First-principles data

Task: estimate the PBEsol ΔSCF on r²SCAN+rVV10 geometries result for an In atom (bonded to 3 C, and to O of the surface) of intact adsorbed InMe3 on Al2O3 (amorphous, 7.2 surface OH per nm²) (coverage 0.90 per nm²) (remark: not checked against measurements; one small patch, and a learned potential made the glass; the surface is metastable, as it has a lower form; at best metastable, as a reacted form is lower; a bond of the surface opens).
Answer: core-level In 3d5/2 binding-energy shift (relative to In bonded to 3 C in gaseous InMe3) -2.04 eV

Task: estimate the r²SCAN on HSE06 geometries result for the V_{Si}–As_{Si} complex in diamond cubic silicon (Fd-3m) (charge 0, spin 1/2, about Cs symmetry, nucleus: Si with 4 Si at 2.35 to 2.36 Å, 3.83 Å from the atom with the most spin, mean of 2 alike).
Answer: net spin on the atom (in its Voronoi cell) 0.037 electrons

Task: estimate the PBEsol (partly with r²SCAN force constants) + T-matrix and Boltzmann transport result for the point defect Pt_{In} in c-indium oxide (S6-symmetric In site, charge +1, no free-carrier scattering, 1e20 defects/cm³) (remark: the same calculation in r2SCAN missed its lab check on dopants that give free carriers; the defect's scattering is probably a little low).
Answer: mean phonon-defect scattering rate (0.5 THz) 0.030 ns⁻¹, mean phonon-defect scattering rate (1 THz) 0.43 ns⁻¹, mean phonon-defect scattering rate (1.5 THz) 1.9 ns⁻¹, mean phonon-defect scattering rate (2 THz) 5.8 ns⁻¹, mean phonon-defect scattering rate (3 THz) 22 ns⁻¹ and mean phonon-defect scattering rate (4 THz) 28 ns⁻¹

Task: estimate the ωB97M-V//ωB97X-D3(BJ) result for gaseous Ni(OH)2 (name: dihydroxonickel).
Answer: Ni 3d share of the extra electron's orbital in the relaxed anion 70 %, Ni 4s share of the extra electron's orbital in the relaxed anion 25 % and root-mean-square radius of the extra electron's orbital in the relaxed anion 1.2 Å

Task: estimate the PBE0-D3(BJ)//ωB97X-D3(BJ) result for the electron-impact fragmentation of HfCl3(NH3) gas into the anion HfCl3⁻ and the cation NH3⁺ (remark: not checked against measurements).
Answer: thermochemical threshold energy at 0 K 9.83 eV

Task: estimate the rev-vdW-DF2 result for the surface reaction Ru(CH2CHCH2)_ads → Ru(CH2CHCH)_ads + H_ads on single-crystal Ru(0001).
Answer: C-H distance in the transition state (breaking bond) 1.54 Å, magnitude of the transition state's imaginary frequency (rigid slab) 811 cm-1, net Bader charge on the adsorbate in the transition state -0.36 e and zero-point correction to the forward barrier -0.21 eV

Task: estimate the r²SCAN ΔSCF on HSE06 geometries result for an O atom (bonded to 1 Si at 1.68 Å and 2 Hf at 2.20 to 2.23 Å; 4.1 Å from the defect's centre; at the interface) at an O vacancy with added 2 H (charge +4; 0.9 Å into the amorphous SiO2 from the interface) in a stack of m-HfO2(001) on a-SiO2 (remark: atoms' shifts narrowly missed their lab check; one small model of the interface; includes a wider rearrangement of the stack; atoms move off their sites; the passivant doesn't stay bonded at the defect; the defect has rebonded away from its first site).
Answer: core-level O 1s binding-energy shift (relative to the same atom without the defect) 3.19 eV

Q: What does scalar-relativistic r²SCAN give for the isolated neutral Ar–V diatomic system (lowest electronic state found, the interaction energy over the bare nuclei's repulsion) (remark: not checked against measurements)?
A: The screening function (0.2 Å apart) is 0.268, the screening function (0.25 Å apart) is 0.214, the screening function (0.3 Å apart) is 0.169, the screening function (0.35 Å apart) is 0.134, the screening function (0.4 Å apart) is 0.108 and the screening function (0.45 Å apart) is 0.0883.

Task: estimate the HSE06 on r²SCAN+rVV10 geometries result for WSe2 (2H polytype, P63/mmc) containing 6.7×10²⁰ As atoms per cm³ on 2.08% of its Se lattice sites (bulk layered crystal, periodic array of neutral dopants, at the undoped r2SCAN+rVV10 lattice, no spin-orbit coupling) (remark: not checked against measurements).
Answer: number of free holes per dopant 1 and calculated band gap of the undoped host 1.497 eV

Task: estimate the DD-PBE0 on HSE06 geometries result for the point defect Cl_{C} in 4H-silicon carbide (4H polytype, charge +2, spin 1/2, on the hexagonal site of C, about Cs symmetry, nucleus: Si with 4 C at 1.88 to 1.90 Å and 1 Si at 2.62 Å, 2.62 Å from the atom with the most spin, mean of 2 alike).
Answer: net spin on the atom (in its Voronoi cell) 0.049 electrons

Q: What does r²SCAN+rVV10 give for a shorted capacitor of polar (Pca21) Hf0.5Zr0.5O2 (001) between Mo(110) electrodes (8 cation planes thick, ordered alloy, bcc Mo strained to fit the film, abrupt single-domain model, polarization counted from cubic fluorite, with Ta in place of all the outermost cations and 1/2 O added for each outermost cation at its top interface, at the top electrode) (remark: this method missed its lab check; includes any change in the interface's bonding)?
A: The change in the electron barrier on polarization switching (pointing away from the electrode minus toward it) is 0.79 eV, the change in the electron barrier on polarization switching (pointing away from the electrode minus toward it, scaled to a thick film) is 0.87 eV and the effective screening length is 0.071 Å.

Task: estimate the HSE06-D3(BJ)//r²SCAN+rVV10 result for the reaction Sc* + 3 F* + 2 H(Me2amd)(g) → Sc vacancy + ScF(Me2amd)2(g) + 2 HF(g) (Me2amd = N,N'-dimethylacetamidinate) at a top Sc atom (originally bonded to 5 F) on five-coordinate site of ScF3(100) (1.62 nm² cell) (remark: r2SCAN+rVV10 missed its lab check on which materials etch; the vacancy's form may be peculiar to r2SCAN+rVV10).
Answer: overall reaction energy per atom removed 6.10 eV